Crystal; Symmetry; Case; Functional; Result
Lu3B2C3; Cmcm; -; r²SCAN; "density 9.51 g/cm³; energy above competing phases 6 meV/atom; cohesive energy 6.67 eV/atom; states at Fermi level 0.21 per eV per atom"
LuHfTi2Ge2; No. 129; -; r²SCAN; "density 8.72 g/cm³; energy above competing phases 27 meV/atom; cohesive energy 5.38 eV/atom; states at Fermi level 0.48 per eV per atom"
SrRhAl4Si2; No. 123; spin polarization neglected; GGA-PBE; "density 3.95 g/cm³; cohesive energy 4.30 eV/atom; states at Fermi level 0.21 per eV per atom"
CaMgCu; No. 62; -; GGA-PBE; "density 3.08 g/cm³; energy above competing phases -3 meV/atom; cohesive energy 2.45 eV/atom; states at Fermi level 0.53 per eV per atom"
K14Co8O23; No. 12; -; r²SCAN+U; "density 2.97 g/cm³; energy above competing phases 34 meV/atom"
NaEuPO4; I-4; -; r²SCAN; "density 4.65 g/cm³; energy above competing phases 131 meV/atom; cohesive energy 5.27 eV/atom"
Ag3Ti2F14; No. 2; -; r²SCAN+U; "density 3.29 g/cm³; energy above competing phases 33 meV/atom"
TiOsSi; P-62m; -; GGA-PBE; "density 10.42 g/cm³; cohesive energy 6.80 eV/atom; states at Fermi level 0.66 per eV per atom"